When a Si dangling bond (backed by one Ge, one O and one Si) with added H near the interface of SiO2 on Si0.5Ge0.5(001) strained to Si (0.7 Å deep in Si0.5Ge0.5, measured from interface 2) is calculated with r²SCAN (remark: one site in one model; shallow levels aren't counted; a lower structure may be missing), the stable charge across the gap of Si0.5Ge0.5 is 0.00 e.